1. Al2 Ga1 Zn9 (space group P-1, triclinic): vdW-DF-cx (remark: doubtful: it relaxed to a cell whose proportions differ from the given one's by over 8%) N(E) within ~0.4 eV of EF 0.284 states/eV per atom
2. O6 Pb1 Sn1 Ti2 (space group Amm2, orthorhombic): SevenNet-0 (machine-learned potential) modulus of rigidity (Hill average) 33.10 GPa, VRH Young's modulus 83.44 GPa, Poisson's ratio (Voigt–Reuss–Hill average) 0.260, longitudinal wave velocity of the polycrystalline aggregate 4.114 km s⁻¹, transverse sound velocity vt of the polycrystalline aggregate 2.342 km s⁻¹, θD^el 319.7 K